Computed values

Formula, Symmetry, Functional, Shear modulus [GPa], E-modulus [GPa]
Ta5Co, "Cmmm, orthorhombic", r2SCAN, 76, 202
Ga2SnS, "I-42d, tetragonal", r2SCAN, 28, 72
pyrochlore Tl2Ir2O7, -, r2SCAN, 87, 225
Nb2Co3Ga, "P63/mmc, hexagonal", r2SCAN, 82, 214
Cs2GeI4, I4/mmm, r²SCAN+rVV10, 6, 16
maricite-type AgMnVO4, -, r²SCAN+rVV10, 36, 97
BaZnGaF7, P21/c, r2SCAN, 27, 72
La2In, "P-6m2, hexagonal", r2SCAN, 20, 51
CaCd2P2, "P-3m1, trigonal", r2SCAN, 38, 95
TaCd7Zn8Sn16Sb32, "P-4, tetragonal", r²SCAN+rVV10, 21, 54
LiMgPtAl, "F-43m, cubic", r2SCAN, 53, 135
LuSn3, "Cmcm, orthorhombic", r2SCAN, 36, 91
YNiGa3, Pnma, r2SCAN, 57, 145
LiAsF6, "R-3, rhombohedral", r²SCAN+rVV10, 25, 59
BaTi6O13, "P-1, triclinic", r2SCAN, 57, 149
Cu2SiSeS2, "Cmc21, orthorhombic", r2SCAN, 37, 96